adsorbed RuF4 on the Al-terminated (100) surface of RuAl at a preadsorbed Al coverage of 9.3 atoms nm⁻², 1.07 nm² cell | RPBE//rev-vdW-DF2 (remark: the same calculation in rev-vdW-DF2 missed its lab check on clean surfaces; an adsorbed state may be short-lived) | adsorption energy (negative values indicate binding): -5.34 eV | weakening of adsorption relative to the clean surface (positive if weaker): 1.80 eV
adsorbed Al(CH$_{3}$)$_{3}$Br on Al-terminated Al$_{3}$Ti(110) | rev-vdW-DF2 | smallest bond length between Br of the adsorbate and Al of the surface: 2.51 angstrom | d(Al–Br) in the adsorbate: 2.63 angstrom | maximum Al–C bond distance in the adsorbate: 2.03 angstrom
surface reaction CH$_{3}$CHOH_ads → CH$_{2}$CHOH_ads + H_ads on single-crystal Ni(111) | r2SCAN+rVV10//rev-vdW-DF2 (remark: not checked against measurements) | ΔE$_{r}$ (each adsorbed species calculated separately): -0.29 eV
free pair of neutral antimony and osmium atoms, lowest electronic state found, spin-unrestricted | scalar-relativistic r2SCAN | number of spin-up minus spin-down electrons with the atoms 0.4 Å apart: 1 | number of spin-up minus spin-down electrons with the atoms 0.6 Å apart: 1 | number of spin-up minus spin-down electrons with the atoms 0.7 Å apart: 1 | number of spin-up minus spin-down electrons with the atoms 0.8 Å apart: 1 | number of spin-up minus spin-down electrons with the atoms 0.9 Å apart: 1 | number of spin-up minus spin-down electrons with the atoms 1 Å apart: 1